Calculated properties

- reaction N2H4* → 2 NH2* on Ru(0001) precovered with 1.9 (EtCp) per nm², A = 1.59 nm²: r2SCAN+rVV10//rev-vdW-DF2 (remark: not checked against measurements) reaction energy (each species adsorbed separately) -1.92 eV
- Mo(PF₂)(PF₃)₃* fragmentation step giving Mo(PF₃)₃* + PF₂* on an Mo(110) slab: r2SCAN+rVV10//rev-vdW-DF2 (remark: this method puts whole depositions too far uphill) reaction energy (each species adsorbed separately) -0.45 eV